BiCuF6 (bismuth copper fluoride) (space group No. 148) by r2SCAN → electron effective mass for density of states calculations 14 m_e, effective DOS N_c (T = 300 K) 1.4e+21 per cm³, E(next same-spin CB) − E(lowest CB) 0.02 eV, hole mass 1.0 m_e, density of states effective mass of holes 1.1 m_e, 300 K effective density of valence-band states N_V 2.9e+19 per cm³